HN(CH3)2(ads) → CH3NHCH2(ads) + H(ads) on CoSi2(110) with mixed Co/Si termination; RPBE//rev-vdW-DF2 (remark: not checked against measurements); surface reaction energy ΔE, each adsorbate in its own cell 0.19 eV
β-Si3N4, Ti_{Si}-Si_{N} associate, charge +2, spin 3/2, on the N site with 3 Si at a mean 1.74 Å, about Cs symmetry, nucleus: Si with 4 N at 1.73 to 1.75 Å, 4.14 Å from the atom with the most spin, mean of 2 alike; r2SCAN on HSE06 geometries (remark: the ground state is unsure); site spin magnetisation (Voronoi-cell integration) 0.008 electrons
m-HfO2(001) on a-SiO2, Hf atom (bonded to 6 O at 1.91 to 2.20 Å; 6.0 Å from the defect's centre; 1.7 Å into the monoclinic HfO2 from the interface) at interstitial H (charge -1; 4.2 Å into the monoclinic HfO2 from the interface) in a stack; r2SCAN ΔSCF on HSE06 geometries (remark: atoms' shifts narrowly missed their lab check; one small model of the interface; the frozen core made Hf's shifts 21% too large in test molecules); XPS binding-energy shift of Hf 4f from the same atom's defect-free value -0.14 eV
the reactant complex of the gas-phase protolysis MoH2(EtCp)2 + CH3OH → MoH2(CH3O)(EtCp) + EtCpH, singlet; EtCpH: 1-ethylcyclopentadiene; ωB97X-D3(BJ); separation of the hydrogen and carbon atoms between which the reaction forms a bond 2.90 angstrom; Mayer bond order of the H–C bond formed in the reaction 0.00
adsorbed Cu monomer on Au(111) stretched biaxially by 3%; transition-state theory on PBEsol with r2SCAN+rVV10's prefactor (remark: not checked against measurements); Γ_hop per path in the easiest direction at 25 °C 2.7e+10 s⁻¹; Γ_hop per path in the easiest direction at 100 °C 6.9e+10 s⁻¹
a-InGaO (In:Ga = 2:1), Ga atom (with a share of the trapped electrons; neighbours O at 1.86, 1.90, 2.04 and 2.17 Å; nearest metal In at 2.71 Å; 1.86 Å from the defect) at an O vacancy with one H 2.8 Å away (charge -1; as H on metal; the missing O was bonded to 2 In and 2 Ga; the metals nearest to the vacant site are In at 1.8 Å, Ga at 1.9 Å, In at 2.2 Å, Ga at 2.5 Å and Ga at 3.6 Å); HSE06 ΔSCF on r2SCAN geometries (remark: not checked against measurements; a learned potential made the glass; metals trap two of the electrons, and in HSE06 such forms are almost never as stable as charge +1; includes a lasting rearrangement of the glass; without the cell's charged background, about 0.2 eV higher per unit of positive charge); Ga 2p binding energy relative to the average for gallium in the defect-free film -0.48 eV
monoclinic HfO2 (P2_1/c, #14), Zr_{Hf}-Nb_{Hf} associate, charge -1, spin 1, about C1 symmetry, nucleus: Nb with 7 O at 2.11 to 2.28 Å, part of the defect and with the most spin; r2SCAN on HSE06 geometries (remark: transition-metal guests' couplings missed their lab check; much of the isotropic part may be the PAW potential's error; the PAW potential put a test molecule's isotropic part far off; the orbital term is left out, and may be large; in a test radical the isotropic part was over 25% off the all-electron value); ⁹³Nb isotropic hyperfine coupling constant -248 MHz
Ni3Si (Pm-3m, #221), Ir solute, chemical potentials bounded by the elemental phases or spontaneous vacancy formation, competing compounds not considered; r2SCAN meta-GGA (remark: not checked against measurements); equilibrium E_a for interstitial diffusion from the ground-state site, Ni-rich 4.99 eV; equilibrium E_a for interstitial diffusion from the ground-state site, Si-rich 5.57 eV
Al(C2H5)3* → Al(C2H5)2* + C2H5* on the (110) face of NiAl, Al/Ni-terminated, with 2.1 PF3 nm⁻² preadsorbed, simulation cell of 0.94 nm² in the surface plane; harmonic transition-state theory on RPBE//rev-vdW-DF2 (remark: may be too fast, as any rise to the separated fragments isn't counted); log10 of the reactive uptake coefficient at 300 °C, excluding site blocking by the layer -13.7
amorphous In-Zn oxide (In:Zn = 1:3), In atom (bonded to 6 O; to 5 O without the defect; 2.70 Å from the defect) at interstitial H (charge -1; as a hydroxyl; nearest metals In at 2.6 Å, Zn at 2.7 Å, In at 2.7 Å, Zn at 2.9 Å and Zn at 2.9 Å); LAK on r2SCAN geometries (remark: such values missed their lab check, which had only other elements; a learned potential made the glass; it may ionize in a larger cell; metals trap two of the electrons, and in HSE06 such forms are almost never as stable as charge +1; includes a lasting rearrangement of the glass; the sign means little, as η is near 1); C_Q(¹¹⁵In) -178 MHz
SiMe3(NMe2) adsorbed on bare tetragonal W2N(001), of the β-Mo2N type, coverage 0.68 per nm², intact; r2SCAN+rVV10 (remark: the surface is metastable, as it has a lower form; at best metastable, as a reacted form is lower in r2SCAN+rVV10); net Bader charge of the adsorbate -0.07 e; adsorbate-induced work function change -0.98 eV
bare Ag(111) substrate, ordered monolayer of the carboxylic acid C11H5F17O2 (R-COOH → RCOO* + ½ H2, R = 1H,1H,2H,2H-perfluorodecyl), 2.78 × 10¹⁴ molecules/cm², 1 per cell; BEEF-vdW on rev-vdW-DF2 geometries (remark: this kind of calculation missed its lab check; such changes were mostly too negative); change in work function after coating (Δφ) 1.43 eV
atomic N adsorbed on GaN(0001), with H on three in four of the top Ga atoms, coverage 0.95 per nm²; ωB97M-V//r2SCAN+rVV10 (remark: not checked against measurements; the slab has an unscreened polarization field; at best metastable, as a reacted form is lower in r2SCAN+rVV10; a bond of the surface opens); electronic adsorption energy ΔE_ads, exothermic negative -1.23 eV; E(adsorbate/surface) − E(surface) − ½E(N2) 3.78 eV
solid Co(C9H15O2)3 (C9H15O2 has SMILES CCCCC(C(C)=O)=C(C)[O-]), molecular crystal, SG P-1, 2 f.u./primitive cell; r2SCAN+rVV10//rev-vdW-DF2 (remark: the same calculation in rev-vdW-DF2 missed its lab check on differences between like compounds; melting and decomposition are ignored; a very soft mode may overstate the entropy and pressure); decadic logarithm of the saturation pressure p_sat in Pa at 200 °C -1.1; decadic logarithm of the saturation pressure p_sat in Pa at 250 °C 1.1
diamond-cubic Ge, Mo_{Ge}, at the measured lattice, charge 0, spin 1, about Td symmetry, nucleus: Ge with 3 Ge at 2.45 Å and 1 Mo at 2.49 Å, 2.49 Å from the atom with the most spin, mean of 4 alike; DD-PBE0 on HSE06 geometries; site spin magnetisation (Voronoi-cell integration) 0.000 electrons
the reaction Rh(CH2CHCHCH2)(Cp)* + O* → Rh(cyclo[CCHCHCHCH])(CH2CHCHCH2)* + OH* on Rh(111) precovered with 10.2 O per nm², 1.57 nm² cell; harmonic transition-state theory on RPBE//rev-vdW-DF2 (remark: an adsorbate's ring lies on the surface, and has nearly left its metal; the barrier may be too high, as the path starts above the reactants' lowest state; may be too fast, as any rise to the separated fragments isn't counted); base-10 logarithm of the per-site forward rate constant in s⁻¹ at 200 °C and unit coverages 10.4; base-10 logarithm of the per-site forward rate constant in s⁻¹ at 300 °C and unit coverages 11.1; base-10 logarithm of the per-site forward rate constant in s⁻¹ at 400 °C and unit coverages 11.5